Simulation summary

GGA-PBEsol gives iron cobalt germanide (FeCo2Ge4) (space group C2/m, monoclinic) (+2.4% biaxial strain in the (001) plane) a cell volume per atom of 14.6 Å³/atom.
HSEsol gives Ti5In4Ga (space group P4/mmm) an electronic DOS in a window of about ±0.2 eV centered on the Fermi energy of 0.388 states/eV per atom.